DFT results

TiPtCu4 in F-43m, +3% shear strain between [110] and [001] | DFT-HSE06 | density of states within about 0.2 eV of the Fermi level: 0.204 states/eV per atom | energy relative to the unstrained cell: 1.544 meV/atom | shear stress: 1.542 GPa
NiSiP in F-43m, on the lattice of NiAlP | r2SCAN+rVV10 | density of states within about 0.2 eV of the Fermi level: 0.520 states/eV per atom | mean Fermi velocity: 5.715 10⁵ m/s | largest spin moment on one atom: 0.000 μB | Drude plasma energy (mean over directions): 6.157 eV | resistivity times mean free path, ρλ (mean over directions): 8.349 10⁻¹⁶ Ω m²